DFT results

Within r2SCAN+rVV10, I4/mcm Ta2Ni(101) on C2/m TaSb2(10-1) is found to have an ideal work of separation of 2.82 J/m2, a smallest cross-interface atomic separation of 2.47 Å and a Φ(Ta2Ni) − Φ(TaSb2) of -0.43 eV.
orthorhombic Sr2Ge(001) with a tetragonal Ba4Sb2O(001) overlayer was studied in r2SCAN+rVV10, where its ideal work of separation equals 0.66 J/m2, its smallest cross-interface atomic separation equals 3.22 Å and its interfacial dipole energy equals 0.21 eV.
NiSi2 deposited on ZnSe(001) was studied in r2SCAN, where its specific interface energy γ_i equals 0.49 J/m2.
α-Pt2Si(100) with a TiSi2(111) (Fddd) overlayer was studied in r2SCAN+rVV10, where its ideal work of separation equals 2.98 J/m2, its smallest cross-interface atomic separation equals 2.34 Å and its Φ(TiSi2) − Φ(Pt2Si) equals -0.73 eV.
WGe2 on InP(001) was studied in r2SCAN, where its specific interface energy γ_i equals 1.20 J/m2.
Within r2SCAN+rVV10, cubic KBr(110) with a cubic AlAs(110) overlayer is found to have an ideal work of separation of 0.30 J/m2, a smallest cross-interface atomic separation of 2.41 Å and an interfacial dipole energy of 1.31 eV.
Within r2SCAN, Ag alloyed with Ga (T = 900 K) is found to have a free energy of grain boundary segregation of -0.215 eV, a minimum segregation energy of -0.350 eV and a solute relaxation volume of -1.507 Å3.
HfC deposited on InGaAs2(110) was studied in r2SCAN with HSE06 band edges (remark: this method failed a lab check: a barrier's change between two contacts on one III–V crystal; this method failed a lab check: a barrier's change between two nitrides or other such compounds on Si or Ge), where its φ_Bn equals -0.25 eV and its φ_Bp equals 0.77 eV.